Within optB88-vdW//rev-vdW-DF2, the reaction TiBr4* + SiH3* → TiBr3* + SiH3Br* on Si-terminated TiSi(210) (axes b < c < a) (remark: this method puts whole depositions too far uphill) is found to have a reaction energy for separately adsorbed reactants and products of -0.07 eV.